{"formula": "CoAsS", "sg": "Pmn21", "case": "Cl substituting for S, 1 in 8", "xc": "r²SCAN+rVV10", "density of states within about 0.4 eV of the Fermi energy [states/eV per atom]": 0.346}
{"formula": "trigonal MnSeTe", "sg": "P3m1", "case": "two-dimensional (2D) nanosheet, N = 2 layers", "xc": "rVV10", "magnetic moment per atom [μB per atom]": 1.0}
{"formula": "Ti3GaN", "sg": "P4/mbm", "case": "(101) surface, 13.5 Å film", "xc": "HSE06", "remark": "doubtful: it includes the strain energy of another functional's geometry", "surface energy σ [J/m²]": 2.3}
{"formula": "SnTiNb2S8", "case": "neutral S vacancy (site 6 of 8) in a sheet, 36-atom cell", "xc": "r2SCAN", "work function [eV]": 5.6}